Ta2AlB6 in R-3m
functional: GGA-PBEsol
remark: doubtful: the cell and its end members may not have kept one structure
energy of mixing ΔE_mix (reference states: AlB2 and TaB2, both in space group P6/mmm): 0.186 meV per atom

TaAl2B6 in R-3m
functional: GGA-PBEsol
remark: doubtful: the cell and its end members may not have kept one structure
energy of mixing ΔE_mix (reference states: AlB2 and TaB2, both in space group P6/mmm): 29.24 meV per atom